Computed values

- WCrN2 (space group P3m1): GGA-PBE (remark: doubtful) unit cell dimension a 2.800 angstrom, lattice constant c 10.95 angstrom, crystal density 11.78 g/cm^3, average nearest-neighbor distance 2.092 angstrom, N–neighbour distance averaged over the 6 closest atoms 2.120 angstrom
- Zr3Si3N8 (space group R3, #146), oxygen-for-nitrogen substitution (next to 3 Zr), 1 of 16 replaced: WC (remark: doubtful: the moment doesn't fit the electron count, so bands are partly filled on this k-mesh) theoretical largest gap near EF 2.364 eV, theoretical E_LUMO − E_HOMO 0.000 eV
- Ta3Ge5Si (space group C2), Hf substituting for Ta (next to 7 Ge and 3 Si), 1 in 9: rev-vdW-DF2 (remark: doubtful: it includes the strain energy of another functional's geometry) energy of substitution -0.9 eV
- K4I3Cl (space group Pm-3m, #221): HSE theoretical largest gap near EF 5.095 eV, theoretical E_LUMO − E_HOMO 5.095 eV
- ZrPtS2Se2 (space group Pm, #6), two-dimensional crystal, number of layers: 2: PBE0@PBE (remark: doubtful) electron affinity χ 4.3 eV
- BiSbSeTe2 (space group P2/m, #10), two-dimensional crystal, number of layers: 2: PBE+D3 electron affinity χ 4.5 eV
- LaRhGe3 (space group I4mm): rSCAN N(E) within ~0.4 eV of EF 0.319 states/eV per atom
- Sb2SSeTe (space group R3m, #160), two-dimensional crystal, number of layers: 1: LDA (remark: doubtful) ionization energy 5.9 eV